Calculated properties

crystal, space group, theory, result
Ba6IrPdAg2, "R3, no. 146", DFT (r2SCAN), average volume of barium atoms by Bader partitioning 37.7 Å^3; average volume of iridium atoms by Bader partitioning 44.8 Å^3; average volume of palladium atoms by Bader partitioning 45.2 Å^3; average volume of silver atoms by Bader partitioning 53.4 Å^3
Cs2CuBr3, "C2/c, no. 15", r2SCAN+rVV10, modulus of the copper nuclear quadrupole coupling e²Qq/h 58.1 MHz; max. NQR freq. (Cu) 29.1 MHz
Pd9Ag2Sn, "P4/mmm, no. 123", DFT (r2SCAN), average volume of palladium atoms by Bader partitioning 15.8 Å^3; average volume of silver atoms by Bader partitioning 15.1 Å^3; average volume of tin atoms by Bader partitioning 15.0 Å^3
Re2SbO6, "C2/c, no. 15", DFT (r2SCAN), principal EFG component Vzz at the Re site -7.20 ×10²¹ V/m²; η of the EFG at Re 0.55; modulus of the rhenium nuclear quadrupole coupling e²Qq/h 338 MHz; max. NQR freq. (Re) 96.3 MHz; principal EFG component Vzz at the Sb site -34.1 ×10²¹ V/m²; η of the EFG at Sb 0.26
BaLa2Ag2Sn2, "R-3m, no. 166", DFT (r2SCAN), volume-normalized absorption cross section of a small nanosphere in water (400–700 nm) 14 μm²/μm³; volume-normalized absorption cross section of a small nanosphere in water (700–1350 nm) 2.6 μm²/μm³
CaO3, "Aea2, no. 41", GW (G0W0@r2SCAN), calculated minimum vertical gap between the valence and conduction bands 6.03 eV; VBM quasiparticle weight Z 0.78; quasiparticle weight at the conduction band minimum 0.81
WMo2Se6, P3m1, r2SCAN+rVV10, average volume of tungsten atoms by Bader partitioning 14.2 Å^3; average volume of molybdenum atoms by Bader partitioning 13.8 Å^3; average volume of selenium atoms by Bader partitioning 24.9 Å^3
Nb5Ag, "Cmmm, no. 65", DFT (r2SCAN), 4d-projected electron count per Nb site in the occupied bands 4.3; barycentre of the filled part of the Nb 4d band referenced to the Fermi energy -1.78 eV; 4d-projected electron count per Ag site in the occupied bands 9.6; barycentre of the filled part of the Ag 4d band referenced to the Fermi energy -5.49 eV
BaSr2CaZn, P4/mmm, DFT (r2SCAN), imaginary part of the interband dielectric function at 3 eV 3.3; imaginary part of the interband dielectric function at 5 eV 2.3
Zr3IrAl3, "Cmcm, no. 63", DFT (r2SCAN), DOS(EF) 0.57 per eV per atom
CuS2F, C2221, r2SCAN+rVV10, real part of the dielectric constant at a wavelength of 633 nm 0.95; dielectric loss factor ε″ at 633 nm wavelength 15
NaBaPS4, "P2_1/m, no. 11", r2SCAN+rVV10 shifted to the HSE06 gap, long-wavelength index of refraction 2.05; optical dielectric constant 4.21; n(589 nm) 2.12; static electronic birefringence 0.047; refractive-index anisotropy at 589 nm 0.054; Abbe's number 22